Simulation summary

Calculations on a surface Ta atom (bonded to 5 N and H, and to C of the adsorbate; 0.7 Å below the adsorbate-free surface's top heavy atom) beside intact adsorbed SiMe3(NHSiMe3) on distorted form of the adsorbate-free c-TaN(100) surface (at a coverage of 0.65/nm²) with PBEsol ΔSCF on r2SCAN+rVV10 geometries (remark: its lab check passed, but had no case like this; the thin slab distorts; the surface is metastable, as it has a lower form; the slab is probably too thin, so it may be 0.4 eV off; at best metastable, as a reacted form is lower) yield a core-level Ta 4f7/2 binding-energy shift (relative to the substrate's own line) of -0.18 eV. With transition-state theory on optB88-vdW//r2SCAN+rVV10, we obtain for the reaction SiMe3(NHSiMe3) → SiMe3* + NHSiMe3* (SiMe3(NHSiMe3) = hexamethyldisilazane) on amorphous HfO₂ with 6.7 OH/nm² (1.19 nm² periodic slab, gas held at 10 Pa) (remark: r2SCAN+rVV10 missed its lab check on sticking probabilities; a product has no bond to the surface, and might desorb; one patch of a glass that a learned potential made; the product can fall back, so it assumes a further step that takes 1 s; with estimated vibrations) a log10 of the net rate per site in s⁻¹, ignoring competing reactions (150 °C) of -5.9, a log10 of the net rate per site in s⁻¹, ignoring competing reactions (250 °C) of -7.5, a log10 of the net rate per site in s⁻¹, ignoring competing reactions (350 °C) of -9.0 and a log10 of the net rate per site in s⁻¹, ignoring competing reactions (450 °C) of -10.0. Calculations on H on O's site in a stack of orthorhombic Hf0.5Zr0.5O2 between TiN(111) electrodes (0.9 Å from the electrode's outer plane at interface 1, at a site bonded to 3 Ti + 1 Zr, 6.3×10¹³ per cm²) with PBEsol (remark: one site in one model; not checked against measurements) yield a formation energy at the electrode's Fermi level (against H2 molecules and O2 molecules) of 4.66 eV. Calculations on an O vacancy in amorphous InGaZnO4 of low density (5.53 g/cm³) with DD-PBE0 (remark: a learned potential made the glass; not checked against measurements; some of its traps are shallow in r2SCAN, and may ionise in a larger cell) yield a standard deviation over sites of the transition level (+2/0) of 0.28 eV, a standard deviation over sites of the transition level (+2/0, after any downhill hop at each charge) of 0.29 eV and a standard deviation over sites of the transition level (+2/0, with both charges kept at one site) of 0.30 eV. Calculations on Cu on C's site in C [Fd-3m] (net spin 2 μB at charge -1 and 1 μB at charge -2) with DD-r2SCAN yield a transition level above valence band (-1/-2) of 4.16 eV and a transition level below conduction band (-1/-2) of 1.42 eV. With rev-vdW-DF2 on r2SCAN+rVV10 geometries, we obtain for one NH3 molecule in a-SiOC (9 at.% C, H-free, Si₄₂C₁₀O₆₄ supercell) (guest in the most stable position of one cell, its centre 2.42 Å from the nearest atom of the empty glass, nearest guest–host pair N–Si at 2.03 Å) (remark: not checked against measurements; the glass is a bond-switching model; for the intact gas, which may also react with the glass) a solution energy (from the free gas, negative if bound) of -0.69 eV. With ωB97X-D3(BJ), we obtain for gaseous HfCl⁻ (triplet, anion of: hafnium monochloride) a zero-point energy of 0.017 eV and a harmonic wavenumber of 276 cm-1. With scalar-relativistic Hartree-Fock, we obtain for the isolated neutral La–Lu diatomic system (lowest-energy electronic solution found, vs. two non-interacting atoms) (remark: not checked against measurements) an interaction energy (2.6 Å apart) of 0.078 eV. Calculations on a substitutional vanadium atom in Si (charge 0, spin 1/2, about D2d symmetry, nucleus: Si with 4 Si at 2.35 to 2.36 Å, 3.88 Å from the atom with the most spin, mean of 8 alike) with PBEsol on HSE06 geometries (remark: the ground state is unsure; not a gapped ground state in this method; sensitive to the k-mesh; the isotropic part lacks core polarization) yield an isotropic ²⁹Si hyperfine coupling a of -27.2 MHz and an axial ²⁹Si hyperfine coupling b (A∥ = a + 2b) of 0.41 MHz. With r2SCAN+rVV10, we obtain for wurtzite Al0.83Sc0.17N with In on 12.5% of the cation sites (stress-free, one quasi-random Al34Sc8In6N48 cell) a mean Born effective charge of N (perpendicular to c) of -2.67 e and a mean Born effective charge of N (along c) of -2.83 e. With DD-RSH-CAM, we obtain for ruthenium at the molybdenum position in 2H-MoS₂ [P6₃/mmc] an emission width at 300 K (electron capture at charge +1) of 0.24 eV. With r²SCAN, we obtain for an In atom (bonded to 5 O; to 6 O without the defect; 2.35 Å from the defect) at an O vacancy (charge +2; the missing O was bonded to 4 In; nearest metals In at 2.3 Å, In at 2.3 Å, In at 2.3 Å, In at 2.5 Å and In at 3.3 Å) in a-InZnO (In:Zn = 1:1) (remark: such values missed their lab check, which had only other elements; a learned potential made the glass; the structure isn't a minimum in HSE06; includes a lasting rearrangement of the glass) a quadrupole coupling C_Q of ¹¹⁵In of 274 MHz and a field-gradient asymmetry η of 0.49.